DFT results

Task: estimate the HSE result for a tin-on-boron substitution (Sn_B) in wurtzite BP (6.25% Sn doping).
Answer: calculated largest energy gap near the Fermi level 1.349 eV and calculated energy gap between occupied and unoccupied states 0.000 eV
Experiment gives undoped BP (phase not stated) a band gap of 2.1 eV (indirect, approximate).

Task: estimate the HSEsol result for the LaIrSbO6 (11-20) surface (P312) (10.6 Å thick) (remark: doubtful: this k-mesh is coarse for a metal).
Answer: ionization potential (IP) 5.62 eV

Q: What does r²SCAN give for CdAl4As4Se (R3m)?
A: The hole eff. mass (directional harmonic avg.) is 0.306 m0.

Task: estimate the HSE result for the MgBi2 (100) surface (C2/m) (10.2 Å thick).
Answer: calculated E_gap 0.00 eV

Task: estimate the r²SCAN result for a gallium-on-mercury substitution (Ga_Hg) in a sheet of ordered Cd0.5Hg0.5Te (substitution level 1/8).
Answer: lattice parameter a 6.419 Å, out-of-plane distance between the outermost atoms 3.901 Å, avg. dopant–NN distance (2 neighbors) 2.605 Å and areal strain based on area per atom -0.204 %

Q: What does r2SCAN-L give for the TiPd4 (110) surface (I4/m) (4.4 Å thick)?
A: The mean density of states in a window of roughly ±0.2 eV centred on EF is 1.044 states/eV per atom.

Q: What does r²SCAN give for Sc2MoSi2 (P4/mbm)?
A: The mean density of states in a window of roughly ±0.2 eV centred on EF is 0.524 states/eV per atom.

Q: What does LDA give for a sulfur-on-selenium substitution (S_Se) (3-fold site) in In3Se4 (R-3m) (substitution level 1/16) (remark: doubtful: it includes the strain energy of another functional's geometry)?
A: The substitution energy is -0.27 eV.